Calculated properties

Within PBE, HfZrTi2O8 [P422] is found to have an a-axis lattice constant of 5.110 Å, a unit cell dimension c of 4.904 Å, a mass per unit volume of 6.399 g cm⁻³ and an avg. NN distance rNN of 1.931 Å. Within PBE, tetragonal EuNi2As2 [I4/mmm] (-1.6% biaxial strain in the (001) plane) is found to have a calculated E_gap of 0.00 eV. hexagonal Sc2GaAlO6 [P-6m2] (-3% biaxial strain in the (0001) plane) was studied in LDA, where its a-axis lattice constant equals 3.133 Å, its unit cell dimension c equals 11.84 Å, its mass per unit volume equals 4.662 g cm⁻³, its avg. NN distance rNN equals 1.910 Å, its shortest Al nearest-neighbour distance equals 1.809 Å and its longest Al–neighbour distance in the first coordination sphere equals 1.872 Å. monoclinic HfSnSi2O8 [Pm] was studied in PBEsol, where its shortest Si nearest-neighbour distance equals 1.758 Å and its longest Si–neighbour distance in the first coordination sphere equals 1.906 Å.